DFT results

## germanium vacancy (V_Ge) in the vicinity of the Ge(001)-HfO$_{2}$ interface, 1.8 Å deep on the Ge side of interface 1, upper Ge(001)/HfO$_{2}$, 4-fold Ge-bonded site, Fermi level at the valence-band maximum of Ge, relative to Ge
r2SCAN meta-GGA results
remark: one site in one model; the defect moves or rebonds away from this site; includes a wider rearrangement of the stack; not checked against measurements
formation energy (charge +4): -1.11 eV
formation energy (charge +3): -1.37 eV
formation energy (charge +2): -1.51 eV

## α-Al2O3 (R-3c), Hf on Al's site next to Si on Al's site, in its lowest form at each charge
DD-r2SCAN results
remark: not checked against measurements
transition level above valence band (0/-2): 8.73 eV
pressure coefficient of the transition level's height above the valence band (0/-2): 29 meV/GPa
pressure coefficient of the transition level's depth below the conduction band (0/-2): 21 meV/GPa